Calculations on the etch step (*O)2SiF2 + HF(g) + NH3(g) → (*O)SiF3 + *OH + NH3(g) (HF breaking the Si-O back bond, with NH3 as the proton's relay; once the site has reacted with 1 HF) on amorphous SiO2 surface with 4.1 OH nm⁻² (Si site with initial d(Si–F) = 1.57, 1.58 Å and d(Si–O) = 1.59, 1.61 Å, 1.45 nm² supercell) with rev-vdW-DF2//r²SCAN+rVV10 (remark: r2SCAN+rVV10 missed its lab check on barriers; a higher saddle may lie on the way; one patch of a glass that a learned potential made; one site of one small amorphous model; the surface is metastable, as it has a lower form) yield an intrinsic activation energy (relative to the adsorbed reactant) of 0.66 eV, a saddle-point energy relative to the separated reactants of -1.14 eV, a reverse activation barrier relative to an intermediate of 0.50 eV and an overall activation barrier including product desorption (maximum energy increase from any state to a subsequent one) of 1.21 eV. Calculations on the reaction SiH4(g) → SiH3* + H* (dissociative adsorption) at neighbouring atoms of two dimers in one row (bare Ge and bare Ge) on clean Si(001)-2×1 (2.36 nm² cell) with r²SCAN+rVV10 (remark: this method missed its lab check on barriers; a state with two lone dangling bonds may have a lower, spin-polarized form) yield an activation barrier from the adsorbed state of 0.55 eV, a ΔE_TS with reactants at infinite separation as reference of 0.18 eV, an activation energy for the back reaction of 1.71 eV and an overall energy barrier (largest rise from any state to a later one) of 0.55 eV. Calculations on the reaction Ga(C2H5)2* → GaC2H5* + H* + C2H4(g) (β-hydride elimination; the group's β H atom goes to a surface Si atom that is three or more bonds from its site) at the two atoms of one dimer (Si-Ga(C2H5)2 and Si-H) on clean Si(001)-(2×1) apart from the reaction site (A = 2.36 nm² per surface cell) with r²SCAN+rVV10 (remark: not checked against measurements; the surface rearranged as it relaxed) yield a forward barrier from the beginning of the reaction path of 0.42 eV and a reverse barrier height with respect to the products in their adsorbed state of 0.77 eV. With r²SCAN+rVV10, we obtain for the etch step (*N)3SiF + H2O(g) → (*N)2SiF(OH) + *NH (H2O breaking the Si-N back bond) on a-Si3N4 surface at coverages of 4.3 nm⁻² for NH2 and 4.3 nm⁻² for NH (site: Si, initial bonds: F 1.61 Å, N 1.74 Å, N 1.74 Å, N 1.75 Å, bond broken: 1.74 Å, cell area: 1.16 nm²) (remark: this method missed its lab check on barriers; a lower path may exist; its edge-sharing tetrahedra may be unusually reactive; one patch of a glass that a learned potential made; one site of one small amorphous model; the surface is metastable, as it has a lower form) an energy barrier from the adsorbed reactants to the transition state of 2.13 eV, a saddle-point energy relative to the separated-reactant asymptote of 1.51 eV and an energy barrier for the reverse reaction of 2.29 eV. With RPBE//r²SCAN+rVV10, we obtain for the etch step *WBr2 + *Br → WBr3(g) (the W is an adatom, and takes Br from the terrace) on W(110) bearing 0.9 terrace Br per nm² (surface area of 1.13 nm² per cell) (remark: not checked against measurements) an activation energy E_a of 1.26 eV and an energy barrier of the back reaction from the adsorbed products of 0.40 eV. Calculations on the etch step (*C)3Si(OH) + HBr(g) → (*C)3SiBr + H2O(g) (HBr replacing OH) on 4H-SiC(0001), with one OH on each top Si atom (0.98 nm² cell) with HSE06-D3(BJ)//r²SCAN+rVV10 (remark: r2SCAN+rVV10 missed its lab check on barriers; a higher saddle may lie on the way; on the hexagonally stacked one of this polytype's two terraces; the saddle covers only a later part of the step; the saddle may be that of another motion) yield an energy barrier from the adsorbed reactants to the transition state of 2.54 eV, a saddle-point energy relative to the separated-reactant asymptote of 2.21 eV and an overall E_a (max. rise from any state to a later one, incl. desorption) of 2.54 eV. Calculations on the reaction phenol → OPh* + H* (by O-H scission) on clean molybdenum (110) surface (A = 1.12 nm² per cell) with optB88-vdW//r²SCAN+rVV10 (remark: r2SCAN+rVV10 missed its lab check on barriers) yield an E_a from the adsorbed state of 0.35 eV and a ΔE‡ relative to the separated reactants of -2.12 eV. Calculations on the reaction NH3 → NH2* + H* (dissociative adsorption) on pristine Ir(111) surface (A = 1.02 nm² per surface cell) with rev-vdW-DF2//r²SCAN+rVV10 (remark: r2SCAN+rVV10 missed its lab check on barriers) yield an activation barrier from the adsorbed state of 1.34 eV, a ΔE_TS with reactants at infinite separation as reference of 0.11 eV and an activation energy for the back reaction of 0.91 eV. Calculations on the reaction O-H* + TiCl4 → O-TiCl3* + HCl on a-TiO2 with a surface OH coverage of 4.1 per nm² (A = 1.46 nm² per cell) with optB88-vdW//r²SCAN+rVV10 (remark: r2SCAN+rVV10 missed its lab check on barriers; a higher saddle may lie on the way; one patch of a glass that a learned potential made; the adsorbed molecule has a nearly broken bond) yield an E_a from the adsorbed state of 0.43 eV. Calculations on the reaction phenol → OPh* + H* (by O-H scission) on clean copper (111) surface (A = 0.88 nm² per cell) with rev-vdW-DF2//r²SCAN+rVV10 (remark: r2SCAN+rVV10 missed its lab check on barriers) yield an E_a from the adsorbed state of 0.88 eV and a ΔE‡ relative to the separated reactants of 0.23 eV. With r²SCAN+rVV10, we obtain for the ligand transfer F* + AlCl(CH3)2 → CH3* + AlFCl(CH3), which hands CH3 to a top Al atom (originally bonded to 2 O and 2 F) on fluorinated α-Al2O3 (0001) surface with an F coverage of 10.2 nm⁻² (surface area of 1.37 nm² per cell) (remark: this method missed its lab check on barriers; a higher saddle may lie on the way; the starting site has a lower form) an intrinsic activation energy (relative to the adsorbed reactant) of 0.72 eV, a saddle-point energy relative to the separated reactants of -0.94 eV, an energy barrier of the back reaction from the adsorbed products of 0.53 eV and an overall activation barrier including product desorption (maximum energy increase from any state to a subsequent one) of 1.38 eV. With r²SCAN+rVV10, we obtain for the reaction [C2F3O2]* + Ru(tmm)(CO)3 → [C2F3O2]Ru(tmm)(CO)2* + CO (Ru(tmm)(CO)3 = tricarbonyl(trimethylenemethane)ruthenium) at a full inhibitor layer of CF3COOH (bound by CF3COOH → C2O2F3* + ½ H2; 5.6 per nm²) on bare (100) face of TiN (A = 1.78 nm² per cell) (remark: not checked against measurements; from a constrained structure, not a true saddle; its electronic state is in doubt) an E_a from the adsorbed state of 7.73 eV. Calculations on the etch step (*Ge)3GeF + HF(g) + HF(g) → (*Ge)2GeF2 + *GeH + HF(g) (HF breaking the Ge-Ge back bond, with a second HF as the proton's relay) on (111)-oriented germanium in which every top surface atom carries one H atom (simulation cell of 1.25 nm²) with HSE06-D3(BJ)//r²SCAN+rVV10 with a ωB97M-V cluster correction (remark: r2SCAN+rVV10 missed its lab check on barriers) yield an energy barrier from the adsorbed reactants to the transition state of 2.46 eV, a saddle-point energy relative to the separated-reactant asymptote of 1.62 eV and an energy barrier for the back reaction from the adsorbed product complex of 1.65 eV. Calculations on the reaction Ru(tmm)(CO)3 → Ru(tmm)(CO)2* + CO (Ru(tmm)(CO)3 = tricarbonyl(trimethylenemethane)ruthenium) on hydroxylated monoclinic ZrO2 (-111) surface with a bridging OH density of 4.5 nm⁻² (A = 1.33 nm² per cell) with HSE06-D3(BJ)//r²SCAN+rVV10 (remark: r2SCAN+rVV10 missed its lab check on barriers) yield an E_a from the adsorbed state of 1.60 eV and a ΔE‡ relative to the separated reactants of 0.71 eV. Calculations on the reaction H* + H* → H2(g) (recombinative desorption) at the two atoms of one dimer (Si-H and Si-H) on otherwise clean Si(001)-2×1 with one As atom at the nearest like top-layer site not bonded to the site (A = 2.36 nm² per surface cell) with r²SCAN+rVV10 (remark: this method missed its lab check on barriers) yield a reaction barrier of 2.58 eV and a reverse barrier height with respect to the products in their adsorbed state of 0.49 eV. With HSE06-D3(BJ)//r²SCAN+rVV10, we obtain for the etch step Cl2(g) → Cl (on 1 Hf and 1 O) + Cl (on 1 Hf) (Cl2 breaking its Cl-Cl bond) on pristine monoclinic HfO2(-111) (surface area of 1.31 nm² per cell) (remark: not checked against measurements; a higher saddle may lie on the way; the saddle covers only a later part of the step) an intrinsic activation energy (relative to the adsorbed reactant) of 0.13 eV and a saddle-point energy relative to the separated reactants of -0.53 eV. Calculations on the etch step *Ru + *OH + HF(g) → *Ru-F + H2O(g) (HF turning OH into H2O; once the site has reacted with 1 HF) on Ru(0001), with a quarter layer of O in hcp hollows (2×2) (1.01 nm² cell) with r²SCAN+rVV10 (remark: not checked against measurements; no saddle was found; the barrier from the intact adsorbed state is unknown) yield a barrier height measured from the initial state of the reaction path of 0.00 eV.